First-principles data

* amorphous In-Zn oxide (In:Zn = 2:1), O atom (bonded to 2 In and 2 Zn; 3.19 Å from the defect) at interstitial H (charge -1; as H on metal; nearest metals In at 1.8 Å, In at 1.9 Å, In at 3.0 Å, In at 3.4 Å and Zn at 3.7 Å): r2SCAN meta-GGA (remark: such values missed their lab check; a learned potential made the glass; usually not the lowest form at this charge; includes a lasting rearrangement of the glass) ¹⁷O QCC (C_Q) 1.63 MHz, EFG asymmetry parameter η 0.46
* Cl substituting for Cu at the metastable form of the coincidence interface of Al-terminated θ-CuAl2(001) with Ta-terminated WC-type TaN(0001), one solute atom per 1.08 nm², matched at 3:15 surface cells, rotated by 15°, TaN strained by 0.1% and -3.7%: RPBE (remark: the same calculation in r2SCAN missed its lab check; an idealized interface, with no sites tried inside the TaN; the clean interface may be only metastable; may depend strongly on the coverage; the fracture surfaces are metastable; the conductor would break within itself first) Rice-Wang strengthening energy per solute atom (positive = strengthening, negative = embrittling), solute remaining on the CuAl2 surface -3.12 eV
* MgZn7Se8 (F-43m, no. 216), Ti_{i}, ordered alloy: DD-RSH-CAM (remark: a lower state may be missing; this method missed its lab check on levels) zero-phonon energy for hole capture at a centre of charge +1 2.22 eV, reorganisation energy λ for hole capture by a centre of charge +1 0.28 eV, average phonon energy ⟨ħω⟩ for hole trapping at a defect of charge +1 27 meV, lower limit of the Huang-Rhys parameter for hole capture at q = +1 10.5, classical energy barrier for hole capture by multiphonon emission at charge +1 3.34 eV, emission maximum assuming radiative hole capture by a center of charge +1 1.94 eV
* nitrogen substituting for oxygen together with added hydrogen near the amorphous Al2O3/amorphous InGa3Zn2O8 interface, d_int = 6.3 Å (in a-InGa3Zn2O8, from interface #1): HSE06 hybrid DFT (remark: one site in one model; this method missed its lab check) isotropic 14N hyperfine splitting constant of the atom bearing the most spin density, in the +3 charge state 37.7 MHz
* interstitial O near the interface of SiO2 on Si0.75Ge0.25(001) strained to Si, 0.9 Å into the Si0.75Ge0.25 from interface 2, bonded to 2 Si at charge 0: r2SCAN meta-GGA (remark: one site in one model; shallow levels aren't counted; the defect moves or rebonds away from this site) stable charge from the valence band maximum to the conduction band minimum of Si0.75Ge0.25 0.00 e
* SiCl2(CH3)2(ads) → SiCl2CH3(ads) + CH3(ads) on Cu(111): optB88-vdW//rev-vdW-DF2 (remark: the same calculation in rev-vdW-DF2 missed its lab check) activation energy from the adsorbed reactant 2.58 eV, saddle-point energy with respect to the gaseous reactant 2.04 eV
* bare Al(111) surface, ordered monolayer of the phosphonic acid C11H23O3P (R-PO(OH)2 → RPO3H* + ½ H2, R = undec-10-enyl), Γ = 4.84 molecules nm⁻², 1/cell: rev-vdW-DF2 (remark: this kind of calculation missed its lab check; such tilts were far too large) off-normal tilt of the molecular chains 34 degrees
* amorphous In-Ga-Zn oxide (In:Ga:Zn = 4:2:3), O atom (bonded to 2 In and 2 Zn; 2.87 Å from the defect) at an O vacancy with one H 3.5 Å away (charge -1; as H on metal; the missing O was bonded to 3 In and 1 Zn; the metals nearest to the vacant site are In at 1.9 Å, In at 2.2 Å, In at 2.2 Å, In at 2.4 Å and Zn at 2.9 Å): LAK on r2SCAN geometries (remark: such values missed their lab check; a learned potential made the glass; it may ionize in a larger cell; metals trap two of the electrons, and in HSE06 such forms are almost never as stable as charge +1; the sign means little, as η is near 1) ¹⁷O QCC (C_Q) -2.34 MHz
* bilayer of α-In2Se3-type Ga2Te3 (fourfold side down) on α-In2Se3-type Ga2Te3 (fourfold side up) in AcBbA BaAcB stacking, bottom-up stacking notation, uppercase anions: rev-vdW-DF2 (remark: not checked against measurements; rough, as the gap is nearly or fully closed; a layer's own planes slip at some shifts, so it may keep its form only by symmetry; sensitive to the choice of valence shells) spacing of the atomic planes bounding the van der Waals gap 3.442 angstrom
* 3C-SiC, B_{C}–V_{C}, 3C polytype, charge 0, spin 1/2, about Cs symmetry, nucleus: C with 4 Si at 1.86 to 1.89 Å, 3.56 Å from the atom with the most spin, mean of 2 alike: r2SCAN on HSE06 geometries (remark: in a test radical the isotropic part was over 25% off the all-electron value) ¹³C isotropic hyperfine parameter a_iso 19.2 MHz, dipolar ¹³C hyperfine coupling constant T (A∥ = a_iso + 2T) 3.22 MHz
* reaction Rh(C2H4)2(acac)* → Rh(C2H4)(acac)* + C2H4* on Rh(111) precovered with 10.2 O per nm², 1.57 nm² cell, acac: acetylacetonate: optB88-vdW//rev-vdW-DF2 (remark: the same calculation in rev-vdW-DF2 missed its lab check on clean surfaces' barriers; includes a transfer of charge that depends on the cell, and is probably overstated) activation energy from the adsorbed reactant 1.04 eV
* amorphous Ga-Zn mixed oxide with a molar Ga-to-Zn ratio of 2:1, Ga atom (bonded to 4 O at 1.81 to 1.90 Å) (the lower in coupling of 2 such), sample 8, generated by quenching, no defect introduced: LAK on r2SCAN geometries (remark: such values missed their lab check; a learned potential made the glass) ⁷¹Ga QCC (C_Q) -9.1 MHz
* C at the Σ3 (112)[1-10] symmetric tilt grain boundary of bcc W, A = 0.74 nm² per solute: DFT (PBEsol) (remark: only its sign in r2SCAN was checked against measurements) solute-induced change in the work of separation per solute atom in the Rice-Wang model, lowest-energy site on either fracture surface (negative = embrittling) -0.30 eV
* ZnO(0001) (wurtzite, hydroxylated, 5.6 bridging OH/nm²), surface O atom (bonded to 2 H and Zn; donating an H bond to O; 0.6 Å above the adsorbate-free surface's top heavy atom) beside intact adsorbed BCl3, surface coverage 0.92 nm⁻²: HSE06 ΔSCF on r2SCAN+rVV10 geometries (remark: its lab check passed, but had no case like this; the slab has an unscreened polarization field; the slab's own field lowers the top's lines by roughly 0.2 eV against the substrate's; at best metastable, as a reacted form is lower; a bond of the surface opens) O 1s binding energy (referenced to the vacuum level of the adsorbate-free surface, calibrated to one measured line) 536.13 eV, ΔBE(O 1s) vs. the substrate peak 3.01 eV
* m-HfO2 (-111) slab in vacuum (P21/c, 6 cation layers), with 2 H2O taken up on each face, doped with 1 Ti for Hf per 44 Å² cell, dopants in the second cation layer: LDA on r2SCAN+rVV10 geometries (remark: not checked against measurements; sensitive to the arrangement of H) change in E_vac(dopant side) − E_vac(far side) due to doping 0.20 eV
* HfZrO4 (Pc, no. 7), Al_{Zr}–Ti_{Hf}, polar orthorhombic phase, Hf and Zr in alternate (001) planes, charge -2, spin 1/2, about C1 symmetry, nucleus: Ti with 6 O at 2.02 to 2.20 Å, part of the defect and with the most spin: HSE06 hybrid DFT atomic spin population (Voronoi partitioning) 0.900 electrons, s-orbital spin population in the atom's PAW sphere 0.006 electrons, integrated p spin density inside the atomic PAW sphere 0.006 electrons, atomic d spin population ρd (PAW sphere) 0.869 electrons
* monoclinic Ga2O3, Li_{Ga}–S_{O}, charge -1, spin 1/2, on the Ga site with 4 O at a mean 1.84 Å and the O site with 3 Ga at a mean 1.91 Å, about Cs symmetry, nucleus: S with 2 Ga at 2.30 Å and 1 Li at 2.37 Å, part of the defect and with the most spin: r2SCAN on HSE06 geometries (remark: this charge is never the stable one; the isotropic part lacks core polarization) ³³S Fermi contact hyperfine coupling 45.2 MHz, anisotropic ³³S hyperfine parameter b (A∥ = a + 2b) 69.7 MHz
* wurtzite AlN (P63mc), Ga on Al's site next to a vacancy of Al, net spin 1 μB at charge -2 and 0 μB at charge -3, in a metastable form at charge -2: r2SCAN meta-GGA (remark: such barriers missed their lab check, and real ones can be far lower) classical barrier to electron trapping by the defect in charge state -2, from configuration-coordinate curves 1.15 eV, Marcus activation energy for electron capture by the defect in charge state -2 1.62 eV
* monoclinic ZrO2 (P21/c), vanadium (V, which isn't a vacancy) on Zr's site, net spin 1 μB at charge 0 and 2 μB at charge -1: HISS (remark: such values missed their lab check) reorganisation energy λ for q = 0, starting at the q = -1 equilibrium geometry 1.23 eV, dimensionless Huang–Rhys coupling constant S for the defect relaxing in charge state 0 from its charge -1 geometry 27, effective vibrational energy ħΩ of the charge 0 state along the 0/-1 configuration coordinate 40 meV, reorganisation energy λ for q = -1, starting at the q = 0 equilibrium geometry 1.60 eV, dimensionless Huang–Rhys coupling constant S for the defect relaxing in charge state -1 from its charge 0 geometry 40, effective vibrational energy ħΩ of the charge -1 state along the 0/-1 configuration coordinate 36 meV
* cubic Y2O3, F_{O}–Ge_{Y}, charge -1, spin 1/2, on the Y site with 6 O at a mean 2.28 Å, about C1 symmetry, nucleus: O with 3 Y at 2.13 to 2.22 Å, 3.39 Å from the atom with the most spin: r2SCAN on HSE06 geometries ¹⁷O nuclear quadrupole coupling e²Qq/h 1.40 MHz, atomic spin population (Voronoi partitioning) 0.024 electrons
* gas-phase abstraction Ru(Me-amd)2(CO)2 + CH3 → Ru(CH3NC(CH2)NCH3)(Me-amd)(CO)2 + CH4, Me-amd: N,N'-dimethylacetamidinate: ωB97M-V//ωB97X-D3(BJ) (remark: this method missed its lab check on transition metals' reaction enthalpies) enthalpy of reaction at 298 K -37.5 kJ mol⁻¹, reaction free energy ΔG at 100 °C and 1 bar -34.2 kJ mol⁻¹, reaction free energy ΔG at 200 °C and 1 bar -33.6 kJ mol⁻¹, reaction free energy ΔG at 300 °C and 1 bar -33.1 kJ mol⁻¹, reaction free energy ΔG at 400 °C and 1 bar -32.7 kJ mol⁻¹
* bare monoclinic HfO2(-111), ligand transfer O* + WOF4 → O-WOF3* + F*, which hands F to a top Hf atom (originally bonded to 6 O), 1.31 nm² cell: HSE06-D3(BJ)//r2SCAN+rVV10 (remark: not checked against measurements; the ligand ends on another atom) reaction energy relative to the separated reactants, at the most favorable site found -3.12 eV
* tetragonal MgF2, Ba_{Mg}: r2SCAN with HSE06 band edges + a polaron self-interaction correction (remark: the host's gap may be too narrow) trap level Et − Ev (1+/0) 1.91 eV, trap depth Ec − Et (1+/0) 7.55 eV
* otherwise bare amorphous Al2O3 slab carrying 2.7 adsorbed HBr per nm², reaction HBr(g) → HBr(surface, split or whole), A = 1.11 nm² per surface cell: rev-vdW-DF2//r2SCAN+rVV10 (remark: not checked against measurements; a rebuilt layer, which a real surface needn't reach; one patch of a glass that a learned potential made) average reaction energy from zero to this coverage -1.83 eV, average reaction energy from 0.9 per nm² to this coverage -1.54 eV
* Mo (Im-3m), La migration by the vacancy mechanism, on Mo's site, paired with a vacancy of Mo: optB86b-vdW on r2SCAN geometries (remark: not checked against measurements) activation energy for migration in three dimensions 2.18 eV, energy of the highest solute–vacancy exchange transition state above the lowest-energy solute–vacancy pair 2.18 eV, vacancy–solute binding energy, positive for attraction 1.33 eV
* bare Co(0001), B atom (in B2H5; bonded to 4 H and B) of the adsorbed product of the step B2H6 → H* + B2H5* (B2H6 dissociates at its B-H bond), coverage 1.19 per nm²: r2SCAN ΔSCF on r2SCAN+rVV10 geometries (remark: not checked against measurements; the product may have lower forms) vacuum-referenced B 1s binding-energy shift (work function of the adsorbate-free surface added) vs. gas-phase B2H6 (B bonded to 4 H and B) -3.18 eV, ΔBE_initial(B 1s) vs B bonded to 4 H and B in gas-phase B2H6 (adsorbate-free surface WF added) 0.13 eV, core-hole relaxation part of the work-function-corrected ΔEB(B 1s) w.r.t. B attached to 4 H and B in gas-phase B2H6 (adsorbate-free surface's φ added) -3.31 eV
* a-InGaZnO (In:Ga:Zn = 2:3:1), O atom (bonded to 1 Ga and 3 Zn; 3.22 Å from the defect) at interstitial H (charge -1; as a hydroxyl; nearest metals Zn at 2.4 Å, Zn at 2.5 Å, In at 2.6 Å, Ga at 2.9 Å and Ga at 3.3 Å): r2SCAN meta-GGA (remark: such values missed their lab check; a learned potential made the glass; metals trap two of the electrons, and in HSE06 such forms are almost never as stable as charge +1; includes a lasting rearrangement of the glass) ¹⁷O QCC (C_Q) 3.02 MHz, EFG asymmetry parameter η 0.55
* NiCl2* → NiCl* + Cl* on the Ni-terminated δ-Ni2Si(100) surface (b < a < c setting) with 5.7 I/nm² preadsorbed, lateral cell area: 1.05 nm²: harmonic transition-state theory on rev-vdW-DF2 (remark: this method missed its lab check on clean surfaces' barriers; it may split as it lands; the barrier may be too low, as DFT didn't follow the whole path) 200 °C forward rate constant, log10(k/s⁻¹) 2.9, 300 °C forward rate constant, log10(k/s⁻¹) 4.5, 400 °C forward rate constant, log10(k/s⁻¹) 5.7
* hydroxylated α-cristobalite SiO2(101) (single silanols, 4.9 OH/nm²), O atom (in C4H10InO3; bonded to 2 O) of the adsorbed product of the step O-InEt2* + O3 → O-InEt(OOOEt)* (earlier: InEt3 binds at O-H and loses Et as C2H6), surface coverage 0.61 nm⁻²: r2SCAN ΔSCF on r2SCAN+rVV10 geometries (remark: its lab check passed, but had no case like this; the product may have lower forms) O 1s binding energy (referenced to the vacuum level of the adsorbate-free surface, calibrated to one measured line) 540.30 eV, ΔBE(O 1s) vs. the substrate peak 2.33 eV, O 1s CLS in the initial-state approximation, relative to the substrate peak 2.84 eV, final-state component of the O 1s CLS (referenced to the substrate line) -0.51 eV
* 2H-WSe2 (P63/mmc) with a substitutional Br_Se density of 3.2×10²⁰ cm⁻³ (1% of the Se sublattice), layered bulk crystal, periodic neutral dopants, pristine r2SCAN+rVV10 cell, no SOC: TASK on r2SCAN+rVV10 geometries (remark: not checked against measurements; its carriers are neither clearly free nor bound; the conduction band edge is ill-defined) shift of the lowest majority-spin component of the split CBM relative to the undoped CBM -0.093 eV, spectral weight of the lowest majority-spin level of the split conduction band minimum 62 %, shift ΔE of the second-lowest CBM-derived majority-spin level upon doping 0.015 eV, percentage spectral weight of the second-lowest split CBM level, majority-spin channel 28 %
* aqueous conversion of [La(H3SiO4)2(H2O)6]⁺ (square antiprismatic, singlet, ligand bound by 2 O, protonated at O ×6) to [La(H3SiO4)2(H2O)5]⁺ (capped octahedral, singlet, ligand bound by 2 O, protonated at O ×6), balanced by liquid water; ligand, in any protonation state: silicate: LC-ωPBE-D3(BJ)/SMD//B3LYP-D4 with no outer waters (remark: not checked against measurements) standard-state Gibbs free energy change (25 °C) 2.1 kJ mol⁻¹
* interfacial Pt at coincident Mo(110)/TiN(001), interfacial solute density of one atom per 0.84 nm², 12:10 surface cells in coincidence at 26.2°, TiN side strained by -1.9% and -4.1%: DFT (PBEsol) (remark: the same calculation in r2SCAN missed its lab check; an idealized interface, with no sites tried inside the TiN; the fracture surfaces are metastable) ΔW_sep per solute atom (Rice-Wang), solute on the Mo fracture surface, negative for embrittlement -0.65 eV